DFT results

(1 0 0) VHfTaC3 surface (I4mm, no. 107), thickness t = 9.4 Å by r²SCAN → mean distance to the nearest neighbour 2.079 Å, distance between the film's outermost nuclei 7.993 Å, shortest distance between two atoms 1.950 Å
(11-20) OsTlO3 surface (R-3, no. 148), thickness t = 10.9 Å by GGA-PBEsol → mean distance to the nearest neighbour 2.018 Å, distance between the film's outermost nuclei 10.27 Å, shortest distance between two atoms 1.752 Å
Ca2AgIn, (100) film, ~10 Å thick ({110} of the parent cubic lattice), outermost Ca replaced by La by GGA-PBEsol → mean distance to the nearest neighbour 3.141 Å, height between the outermost atoms 8.498 Å, distance from a replaced site to the nearest atom of the rest of the film 3.213 Å
Ca2VIr3 (P63/mmc), (10-10) surface, 4.7 Å film by r²SCAN → mean distance to the nearest neighbour 2.669 Å, distance between the film's outermost nuclei 3.774 Å, shortest distance between two atoms 2.479 Å
(1 0 0) AuCu2Zn surface (I-4m2, no. 119), thickness t = 9.4 Å by r²SCAN → mean distance to the nearest neighbour 2.621 Å, distance between the film's outermost nuclei 7.560 Å, shortest distance between two atoms 2.586 Å
(0 0 1) NbCo surface (Pnma, no. 62), thickness t = 10.0 Å by r²SCAN → mean distance to the nearest neighbour 2.418 Å, distance between the film's outermost nuclei 8.328 Å, shortest distance between two atoms 2.308 Å
W2STe3 (Pm, no. 6), sheet, layer count 1 by r2SCAN+D3(BJ) → mean distance to the nearest neighbour 2.592 Å, height between the outermost atoms 3.794 Å, lattice constant a 3.389 Å, lattice constant b 6.234 Å
Y2ZrZn3 (P-3m1), (10-10) surface, 8.4 Å film by r²SCAN → mean distance to the nearest neighbour 2.875 Å, distance between the film's outermost nuclei 6.986 Å, shortest distance between two atoms 2.821 Å
(1 0 0) MgHgS2 surface (Pna21, no. 33), thickness t = 7.1 Å by HSE → mean distance to the nearest neighbour 2.401 Å, distance between the film's outermost nuclei 5.240 Å, shortest distance between two atoms 2.352 Å
(1 0 0) La2Ni2In surface (P4/mbm, no. 127), thickness t = 3.8 Å by r²SCAN → mean distance to the nearest neighbour 2.519 Å, distance between the film's outermost nuclei 3.023 Å, shortest distance between two atoms 2.445 Å
(0 0 1) CsLiI2 surface (P4/nmm, no. 129), thickness t = 10.5 Å by HSE → mean distance to the nearest neighbour 3.091 Å, distance between the film's outermost nuclei 7.315 Å, shortest distance between two atoms 2.693 Å
BaCu2Ga5 (Immm), (010) surface, 7.1 Å film by r²SCAN → mean distance to the nearest neighbour 2.556 Å, distance between the film's outermost nuclei 5.941 Å, shortest distance between two atoms 2.345 Å
(1 1 0) NiCuZnAl surface (P4mm, no. 99), thickness t = 6.1 Å by r²SCAN → mean distance to the nearest neighbour 2.446 Å, distance between the film's outermost nuclei 4.262 Å, shortest distance between two atoms 2.337 Å
Ta3O7F (Cmmm), (010) surface, 16.0 Å film by HSE → mean distance to the nearest neighbour 1.950 Å, distance between the film's outermost nuclei 15.73 Å, shortest distance between two atoms 1.865 Å
(11-20) GaAl3PSb3 surface (R3m, no. 160), thickness t = 4.2 Å by r²SCAN → mean distance to the nearest neighbour 2.493 Å, distance between the film's outermost nuclei 2.869 Å, shortest distance between two atoms 2.287 Å
(0 0 1) Pd2B surface (Pnnm, no. 58), thickness t = 6.2 Å by r²SCAN → mean distance to the nearest neighbour 2.052 Å, distance between the film's outermost nuclei 4.509 Å, shortest distance between two atoms 2.043 Å
(10-10) MoNi5 surface (P-62m, no. 189), thickness t = 7.5 Å by r²SCAN → mean distance to the nearest neighbour 2.425 Å, distance between the film's outermost nuclei 6.222 Å, shortest distance between two atoms 2.381 Å
(1 0 0) Sr3Al2SnGe surface (Imm2, no. 44), thickness t = 6.5 Å by r²SCAN → mean distance to the nearest neighbour 2.872 Å, distance between the film's outermost nuclei 4.799 Å, shortest distance between two atoms 2.434 Å
(1 0 0) Ba2SrCl6 surface (Immm, no. 71), thickness t = 10.1 Å by HSE → mean distance to the nearest neighbour 2.999 Å, distance between the film's outermost nuclei 7.785 Å, shortest distance between two atoms 2.896 Å
(1 1 0) HfMnAu4 surface (P4/mmm, no. 123), thickness t = 9.8 Å by GGA-PBEsol → mean distance to the nearest neighbour 2.786 Å, distance between the film's outermost nuclei 7.431 Å, shortest distance between two atoms 2.742 Å
CaNb2O6 (C2/m), (010) surface, 3.8 Å film by HSE → mean distance to the nearest neighbour 1.870 Å, distance between the film's outermost nuclei 2.761 Å, shortest distance between two atoms 1.777 Å
(11-20) Hf2CBi surface (P63/mmc, no. 194), thickness t = 8.5 Å by r²SCAN → mean distance to the nearest neighbour 2.409 Å, distance between the film's outermost nuclei 7.848 Å, shortest distance between two atoms 2.172 Å
(11-20) Ni3N surface (P6322, no. 182), thickness t = 6.8 Å by r²SCAN → mean distance to the nearest neighbour 1.827 Å, distance between the film's outermost nuclei 5.746 Å, shortest distance between two atoms 1.770 Å
(0 0 1) WPd12 surface (Im-3, no. 204), thickness t = 7.3 Å by r²SCAN → mean distance to the nearest neighbour 2.604 Å, distance between the film's outermost nuclei 6.205 Å, shortest distance between two atoms 2.527 Å
AgInSn2 (P4/mmm), (110) surface, 4.7 Å film by r²SCAN → mean distance to the nearest neighbour 3.026 Å, distance between the film's outermost nuclei 2.370 Å, shortest distance between two atoms 2.926 Å
(1 1 0) CsBeCl3 surface (C2/m, no. 12), thickness t = 7.0 Å by HSE → mean distance to the nearest neighbour 2.287 Å, distance between the film's outermost nuclei 5.397 Å, shortest distance between two atoms 1.950 Å
(10-10) SrPd2Al surface (P63/mmc, no. 194), thickness t = 7.5 Å by r²SCAN → mean distance to the nearest neighbour 2.680 Å, distance between the film's outermost nuclei 6.206 Å, shortest distance between two atoms 2.520 Å
(11-20) Sr2BiI surface (R-3m, no. 166), thickness t = 9.7 Å by HSE → mean distance to the nearest neighbour 3.290 Å, distance between the film's outermost nuclei 7.885 Å, shortest distance between two atoms 3.222 Å
BaCa3Pd, (10-10) film, about 14 Å thick (on the ordered crystal's own axes), with La for the outermost Ba by GGA-PBEsol → mean distance to the nearest neighbour 3.007 Å, height between the outermost atoms 10.91 Å, distance from a replaced site to the nearest atom of the rest of the film 3.581 Å
Sr2CaI6 (C2/m, no. 12), sheet, layer count 1 by HSE06+D3 → mean distance to the nearest neighbour 3.217 Å, height between the outermost atoms 3.643 Å, lattice constant a 4.692 Å, lattice constant b 24.45 Å
MgAs2O6 (P-31m), (11-20) surface, 9.6 Å film by HSE → mean distance to the nearest neighbour 1.801 Å, distance between the film's outermost nuclei 8.999 Å, shortest distance between two atoms 1.667 Å
(1 0 0) ScRhAu2 surface (I4/mmm, no. 139), thickness t = 7.8 Å by r²SCAN → mean distance to the nearest neighbour 2.692 Å, distance between the film's outermost nuclei 6.000 Å, shortest distance between two atoms 2.556 Å